Density, by material and method

SrY2Se4 (Pnma): calculated: r²SCAN+rVV10 5.01 g/cm³; r2SCAN 4.94 g/cm³; HSE06 4.96 g/cm³ | lab: 5 g/cm³ (CaFe2O4 type, X-ray density)
RbCdF3 (Pm-3m): calculated: PBE 4.636 g/cm³; r²SCAN+rVV10 5 g/cm³ | lab: 4.971 g/cm³ (perovskite (cubic), 298 K, X-ray)
lacunar spinel V4GeSe8 (F-43m): calculated: PBEsol 5.966 g/cm³ | lab: 5.787 g/cm³ (cubic, calculated from X-ray cell)
CaPdF4 (I4/mcm): calculated: PBEsol 4.623 g/cm³; HSE06 4.51 g/cm³; PBE0 4.52 g/cm³; r²SCAN+rVV10 4.66 g/cm³; r2SCAN 4.59 g/cm³ | lab: 4.58 g/cm³ (KBrF4 type, X-ray); 4.59 g/cm³ (KBrF4 type, pycnometry)
α-quartz-type BAsO4: calculated: PBEsol 3.98 g/cm³; HSE06 3.95 g/cm³; PBE 3.83 g/cm³; r2SCAN 4 g/cm³ | lab: 4.004 g/cm³ (high-pressure trigonal, quartz type, calculated from X-ray cell)
Mn5(HAsO4)2(AsO4)2·10H2O (P-1): calculated: r²SCAN+U 3.02 g/cm³ | lab: 3.05 g/cm³ (geigerite, given as specific gravity)
K2Mg(CO3)2 (R-3m): calculated: r²SCAN+rVV10 2.86 g/cm³; PBEsol 2.806 g/cm³; HSE06 2.74 g/cm³; r2SCAN 2.8 g/cm³; HSE06+D3 2.86 g/cm³; PBE0 2.74 g/cm³; optB86b-vdW 2.8 g/cm³ | lab: 2.671 g/cm³ (single crystal)
Zn4P6N12S (I-43m): calculated: HSE06 3.93 g/cm³; r2SCAN 3.93 g/cm³ | lab: 3.86 g/cm³ (cubic, X-ray density from lattice parameter)
CsSnSe3 (P-1): calculated: r²SCAN+rVV10 4.8 g/cm³; r2SCAN 4.46 g/cm³ | lab: 4.762 g/cm³ (triclinic, single crystal, X-ray density)
raspite (PbWO4) (P21/c): calculated: PBE 7.961 g/cm³; r²SCAN+U 8.3 g/cm³; r2SCAN 8.31 g/cm³; r²SCAN+rVV10 8.5 g/cm³; HSE06 8.16 g/cm³ | lab: 8.46 g/cm³ (monoclinic); 8.5 g/cm³ (raspite)
spinel Ho2CdS4: calculated: r2SCAN 5.4 g/cm³; r²SCAN+rVV10 5.47 g/cm³ | lab: 5.28 g/cm³ (spinel, experimental); 5.35 g/cm³ (spinel, X-ray density)
Li2CN2 (I4/mmm): calculated: PBE 1.499 g/cm³; rev-vdW-DF2 1.53 g/cm³; r2SCAN 1.54 g/cm³; r²SCAN+D4 1.55 g/cm³; r²SCAN+rVV10 1.56 g/cm³; HSE06+D3 1.59 g/cm³; PBEsol 1.539 g/cm³; HSE06 1.54 g/cm³ | lab: 1.51 g/cm³ (tetragonal)
EuCl3·6H2O (P2/c): calculated: r²SCAN+rVV10 2.51 g/cm³ | lab: 2.423 g/cm³ (X-ray density); 2.418 g/cm³ (Berman torsion balance)
mullite-type BiMn2O5: calculated: r2SCAN 7.17 g/cm³; r²SCAN+U 7.08 g/cm³; HSE06 7.14 g/cm³ | lab: 7.133 g/cm³ (pycnometry); 7.121 g/cm³ (X-ray density); 7.33 g/cm³ (pycnometry)
ZrSi2-type HfSi2: calculated: PBEsol 8.172 g/cm³; r2SCAN 8.02 g/cm³; r²SCAN+rVV10 8.08 g/cm³; r²SCAN+D4 8.09 g/cm³; OFR2 8.07 g/cm³; PBE 7.926 g/cm³ | lab: 8.02 g/cm³; 8.03 g/cm³ (orthorhombic, theoretical (X-ray) density)
NiCl2·6H2O (C2/m): calculated: r²SCAN+U+rVV10 2.07 g/cm³ | lab: 1.93 g/cm³ (nickelbischofite); 1.92 g/cm³ (X-ray density); 1.921 g/cm³ (296 K)